First-principles data

Ni5CuSb2 (R-3m, #166), R-3m order with 100% unlike pairs by DFT (r2SCAN) → density of states within about 0.4 eV of the Fermi level 0.571 states/eV per atom
La2In2SeS5 (Cm, #8) by rev-vdW-DF2 → volume 27.3 Å³/atom
CrPt5 (P4/mmm, #123), -0.5% biaxial strain in the (001) plane by DFT-PBEsol → strain normal to the (001) plane 0.537 %
Fe (Fm-3m, #225) by PBEsol+SOC (remark: doubtful) → net magnetic moment 0.42 μB/atom; vs experimental value: Fe (bcc, Im-3m): saturation moment per atom = 2.2 μB (0 K)
Ca3WO6 (P2_1/c, #14), +2.4% uniaxial strain along [100] by DFT (LDA) → calculated smallest direct gap 3.259 eV
BaRu2SiP (I4mm) by DFT-PBEsol → volume 19.3 Å³/atom
Zn5Cu (P4/mmm, #123) by hybrid DFT (HSE06) → calculated band gap 0.00 eV
RbAlP (C2/m, #12), +1.6% uniaxial strain along [010] by PET-OMAD-S (machine-learned potential) → volume 25.4 Å³/atom